Computed values

formula	system	theory	remark	result
the aqueous cleavage of the Si-H bond of Si-H on the dimer of a nine-atom cage cut from Si(100) and capped with H (a cluster model of silicon) by HF2⁻	3 further explicit waters, etchant at 1 mol/L, an alternative to the lowest path found, direct path with no adduct	PBE0-D3(BJ)/SMD//B3LYP-D4	this method missed its lab check	ΔG‡ at 25 °C (maximum rise in G from the reactants or any prior minimum) 122.3 kJ/mol
Si	vacancy (V_{Si}), most stable configuration of each charge state	HSE06	-	lowest of the three principal elastic dipole components, charge +1, Fermi level pinned to the VBM (positive = lattice dilation) -12.5 eV; middle of the three eigenvalues of the elastic dipole P, charge state q = +1, Fermi level pinned at the VBM, P > 0 for expansion -5.3 eV; largest elastic dipole eigenvalue at charge +1, Fermi energy at the valence-band maximum (positive if the lattice expands) 0.4 eV